We ran PET-MAD-S 1.6 (machine-learned potential) on BeZnSeTe [P3m1] (remark: without LO-TO splitting) and found that its highest Γ-point phonon frequency is 464 cm-1.

When PdGe [P6₃mc] (fixed PbGe cell) is calculated with rev-vdW-DF2 (remark: without LO-TO splitting), the highest Γ-point phonon frequency is 91 cm-1.

When ordered CdSe₀.₅Te₀.₅ [R3m] is calculated with PBEsol (remark: without LO-TO splitting), the highest Γ-point phonon frequency is 176 cm-1.

We ran PBEsol on Al2PAs [R3m] (-3% biaxial strain in the (0001) plane) (remark: without LO-TO splitting) and found that its highest Γ-point phonon frequency is 439 cm-1.

When GaAl4PAs4 [R3m] is calculated with PET-OMat-S+D3(BJ) (machine-learned potential) (remark: without LO-TO splitting), the highest Γ-point phonon frequency is 441 cm-1.

When ordered Hf₀.₂₅Zr₀.₇₅Si [Pmma] is calculated with MACE-MPA-0 (machine-learned potential) (remark: without LO-TO splitting), the highest Γ-point phonon frequency is 360 cm-1.

We ran PBEsol on LiCd [Fd-3m] (on the lattice of LiAl) (remark: without LO-TO splitting) and found that its highest Γ-point phonon frequency is 392 cm-1.

When TiO₂ [P3₂21] is calculated with PET-OMat-S (machine-learned potential) (remark: without LO-TO splitting), the highest Γ-point phonon frequency is 965 cm-1. In experiments on TiO2 (rutile, P42/mnm), the highest zone-centre phonon is 826 cm⁻¹ (Raman-active B2g mode).